Calculated properties

| crystal | symmetry | system | method | result |
|---|---|---|---|---|
| orthorhombic Mg3GaSn4 | Pmmm, #47 | +0.5% biaxial strain in the (001) plane | r2SCAN | maximum first-shell bond length around gallium 3.230 angstrom |
| InGa5Al2As8 | C2 | at 1.5 GPa | HSE06 | maximum first-shell bond length around gallium 2.470 angstrom; change in cell volume -2.001 % |
| orthorhombic GaAlBi2 | Pmm2, #25 | - | r2SCAN | maximum first-shell bond length around gallium 2.754 angstrom |
| orthorhombic Ni3Co3Ga2 | Pmmm, #47 | - | PBEsol | maximum first-shell bond length around gallium 2.538 angstrom |
| monoclinic GaAl7P2As6 | Pm, #6 | +1% biaxial strain in the (100) plane | HSE06 | maximum first-shell bond length around gallium 2.484 angstrom; out-of-plane strain normal to (100) -0.757 % |
| Ca2Ga2O5 | Ima2 | +1.2% uniaxial strain along [010] | r2SCAN | maximum first-shell bond length around gallium 2.094 angstrom; strain averaged over the two transverse directions -0.376 % |
| CuAgGa4As2Te4 | C222 | at 2 GPa | HSE06 | maximum first-shell bond length around gallium 2.616 angstrom; change in cell volume -3.215 % |
| triclinic In3Ga3NP4As | P1, #1 | -1.5% biaxial strain in the (010) plane | HSE06 | maximum first-shell bond length around gallium 2.389 angstrom; out-of-plane strain normal to (010) 1.151 % |
| monoclinic Sc2Ga4AlInO12 | C2, #5 | -1% uniaxial strain along [100] | r2SCAN | maximum first-shell bond length around gallium 1.892 angstrom; strain averaged over the two transverse directions 0.309 % |
| SbGa3Se4Te2 | Cm | +1.6% uniaxial strain along [100] | r2SCAN | maximum first-shell bond length around gallium 2.674 angstrom; strain averaged over the two transverse directions -0.294 % |
| AgCd2GaSe4 | Cm | +1% biaxial strain in the (010) plane | r2SCAN | maximum first-shell bond length around gallium 2.542 angstrom; out-of-plane strain normal to (010) -1.035 % |
| monoclinic In2Ga3P4As | Cm, #8 | at 2 GPa | HSE06 | maximum first-shell bond length around gallium 2.429 angstrom; change in cell volume -2.476 % |
| Ga3AlPAs3 | Pmm2 | +3% uniaxial strain along [100] | HSE06 | maximum first-shell bond length around gallium 2.475 angstrom; strain averaged over the two transverse directions -0.657 % |
| orthorhombic Cr4Fe2AlGa | Pmmn, #59 | -1% biaxial strain in the (010) plane | r2SCAN | maximum first-shell bond length around gallium 2.828 angstrom; out-of-plane strain normal to (010) 0.663 % |
| monoclinic Sb2Ga2SSe5 | Cm, #8 | +0.75% uniaxial strain along [001] | HSE06+D3 | maximum first-shell bond length around gallium 2.634 angstrom; strain averaged over the two transverse directions -0.116 % |
| monoclinic In5GaP4Sb2 | Cm, #8 | -1.6% biaxial strain in the (001) plane | r2SCAN | maximum first-shell bond length around gallium 2.621 angstrom; out-of-plane strain normal to (001) 1.330 % |